Simulation summary

Q: What does HSE06 on r2SCAN geometries give for F-43m 3C-SiC with V impurities filling 3.12% of the Si sites (N_V = 1.5×10²¹ cm⁻³) (periodic array of neutral dopants, at the undoped r2SCAN lattice, site symmetry -42m, no spin-orbit coupling) (remark: not checked against measurements; another form is close in energy, and other methods may prefer it)?
A: The average position of the lowest minority-spin V d state in the conduction band above E_VBM is 3.15 eV, the minimum energy of the lowest spin-minority V d level in the CB, measured from the valence band maximum is 3.13 eV, the top of the lowest minority-spin V d level in the conduction band above the valence band edge is 3.16 eV, the occupation of the lowest V d level in the conduction band in the minority-spin channel is 0.0 % and the V weight of the lowest minority-spin V d level in the conduction band is 29 %.